- (0001) MoSnSi surface (P3_212), thickness t = 7.0 Å: DFT-PBEsol mean NN distance 2.556 Å, z_max − z_min of the slab's atomic positions 5.306 Å, shortest interatomic contact 2.462 Å
- gallium(III) sulfide (Ga2S3) (Imm2), (1 0 0)-oriented surface, thickness t = 3.6 Å: DFT (LDA) mean NN distance 2.198 Å, z_max − z_min of the slab's atomic positions 2.559 Å, shortest interatomic contact 2.194 Å
- (1 0 0) IrNiGe2 surface (Pmn2_1), thickness t = 7.2 Å: DFT-PBEsol mean NN distance 2.373 Å, z_max − z_min of the slab's atomic positions 5.513 Å, shortest interatomic contact 2.327 Å
- (0 1 0) Ga5As4Sb surface (Imm2), thickness t = 10.2 Å: DFT-PBEsol mean NN distance 2.475 Å, z_max − z_min of the slab's atomic positions 8.726 Å, shortest interatomic contact 2.447 Å
- InGaO2 (P3m1), sheet, 2 layers: PBE+D3(BJ) mean NN distance 1.984 Å, thickness between the outermost atoms 11.15 Å, average layer spacing d_avg 7.299 Å
- (0 1 0) WNbO4 surface (Cmmm), thickness t = 10.6 Å: DFT-PBEsol mean NN distance 1.955 Å, z_max − z_min of the slab's atomic positions 9.896 Å, shortest interatomic contact 1.891 Å
- LaB5C (P4mm), (110) surface, 5.9 Å film: DFT-PBE mean NN distance 1.806 Å, z_max − z_min of the slab's atomic positions 4.692 Å, shortest interatomic contact 1.597 Å
- (11-20) HfTa surface (R-3m), thickness t = 10.6 Å: DFT-PBEsol mean NN distance 2.873 Å, z_max − z_min of the slab's atomic positions 9.171 Å, shortest interatomic contact 2.715 Å
- rhombohedral Sb2Se3 (R-3m), sheet, 1 layer: r2SCAN+D3(BJ) mean NN distance 2.826 Å, thickness between the outermost atoms 6.862 Å, a 4.012 Å
- HfNbC2 (P4/mmm), (110) surface, 6.9 Å film: DFT-PBE mean NN distance 2.222 Å, z_max − z_min of the slab's atomic positions 4.595 Å, shortest interatomic contact 2.104 Å
- BaAg2S2 (P-3m1), (11-20) surface, 6.6 Å film: DFT-PBE mean NN distance 2.658 Å, z_max − z_min of the slab's atomic positions 4.631 Å, shortest interatomic contact 2.542 Å
- TaWMo (Fmm2), (110) surface, 3.9 Å film: DFT-PBE mean NN distance 2.519 Å, z_max − z_min of the slab's atomic positions 2.448 Å, shortest interatomic contact 2.307 Å